Calculated properties

At the r²SCAN-D4//ωB97X-D3(BJ) level, the gas-phase ion-pair formation e⁻ + ZnPh → Zn⁺ + Ph⁻ + e⁻ (remark: not checked against measurements) shows a thermochemical threshold energy at 0 K of 9.63 eV. At the transition-state theory on r²SCAN+rVV10 level, the reaction MoO2Cl2 → MoO2Cl* + Cl* at a full inhibitor layer of thiophene (bound by thiophene → C4H3S* + ½ H2; 3.9 per nm²) on TiN (100), bare (10 Pa gas pressure, 1.78 nm² cell) (remark: not checked against measurements; an unconfirmed saddle; its electronic state is in doubt; other bonds change too; the product can fall back, so it assumes a further step that takes 1 s; with estimated vibrations) shows a log10 of the net rate per site in s⁻¹, ignoring competing reactions (250 °C) of 2.9, a log10 of the net rate per site in s⁻¹, ignoring competing reactions (400 °C) of 1.1 and a log10 of the net rate per site in s⁻¹, ignoring competing reactions (550 °C) of -1.6.